First-principles data

When an antimony dopant on a silicon site (SbSi) in β-Si3N4 (net spin 1 μB at charge -2 and 0 μB at charge -3) is calculated with DD-r2SCAN (remark: it has rearranged away from the named sites; such values missed their lab check), the E(q = -2, Req of q = -3) − E(q = -2, Req of q = -2) is 1.60 eV and the E(q = -3, Req of q = -2) − E(q = -3, Req of q = -3) is 1.20 eV.